Calculated properties

hexagonal C<sub>3</sub>Nb<sub>4</sub>Si (0001) surface (P6<sub>3</sub>/mmc, #194), slab: large / DFT-r2SCAN / r2SCAN-calculated fluorine adsorption energy ΔE_F: -1.989 eV
L11 CuNi (01-12) surface / DFT-r2SCAN / r2SCAN-calculated fluorine adsorption energy ΔE_F: -0.50 eV
hexagonal Ca<sub>5</sub>Ni<sub>9</sub>P<sub>7</sub> (10-10) surface (P-6, #174) / DFT-r2SCAN / r2SCAN-calculated fluorine adsorption energy ΔE_F: -2.791 eV
trigonal Hf<sub>2</sub>N<sub>3</sub>Sc (10-12) surface (P-3m1, #164) / DFT-r2SCAN / r2SCAN-calculated fluorine adsorption energy ΔE_F: -2.835 eV
Zr2InN (P63/mmc), (0001) surface, slab: large / DFT-r2SCAN / r2SCAN-calculated fluorine adsorption energy ΔE_F: -3.101 eV
monoclinic Al<sub>3</sub>GaGe<sub>2</sub>W<sub>3</sub> (C2, #5) / DFT-r2SCAN / r2SCAN-calculated fluorine adsorption energy ΔE_F: -1.589 eV
rock-salt HfN (100) surface / DFT-r2SCAN / r2SCAN-calculated fluorine adsorption energy ΔE_F: -2.873 eV
Ta6C5 (C2/m), (131) surface / DFT-r2SCAN / r2SCAN-calculated fluorine adsorption energy ΔE_F: -1.649 eV
orthorhombic CuSnZr (101) surface (Pnma, #62) / DFT-r2SCAN / r2SCAN-calculated fluorine adsorption energy ΔE_F: -2.28 eV
tetragonal MgN<sub>5</sub>Zr<sub>4</sub> (001) surface (I4/m, #87) / DFT-r2SCAN / r2SCAN-calculated fluorine adsorption energy ΔE_F: -2.388 eV
hexagonal GaN<sub>2</sub>Ti<sub>3</sub> (10-10) surface (P6<sub>3</sub>/mmc, #194) / DFT-r2SCAN / r2SCAN-calculated fluorine adsorption energy ΔE_F: -2.045 eV
tetragonal Hf<sub>2</sub>Si<sub>2</sub>Zr (P4/mbm, #127) / DFT-r2SCAN / r2SCAN-calculated fluorine adsorption energy ΔE_F: -2.829 eV